Calculated properties

Formula  Space group  Case  Functional  Remark  Conduction band minimum below the vacuum level [eV]
(100)-oriented monoclinic AlB₂P₂As surface  C2  15.4 Å thick  DFT-PBEsol  -  4.51
(001)-oriented orthorhombic Mg₂SiO₄ surface  Fddd  5.4 Å thick  DFT-HSE06  -  3.00
(100)-oriented orthorhombic CdHg₃ZnTe₅ surface  Imm2  6.8 Å thick  vdW-DF-cx  -  3.85
(001)-oriented triclinic V₂Se₃ surface  P1̄  7.8 Å thick  DFT-r2SCAN  not the ground state  5.19
(001)-oriented orthorhombic RbSrCl₃ surface  Pnma  7.6 Å thick  DFT-HSE06  -  1.75
(001)-oriented monoclinic Li₂TeS₃ surface  P2₁/c  7.7 Å thick  DFT (LDA)  -  4.56
monoclinic MgV₂Cl₆  C2/m  two-dimensional (2D) nanosheet, 2 monolayers  HSE06+D3(BJ)  not the ground state  2.27
monoclinic VTeI  P2₁/m  two-dimensional (2D) nanosheet, 1-layer slab  HSE06+D3  -  4.58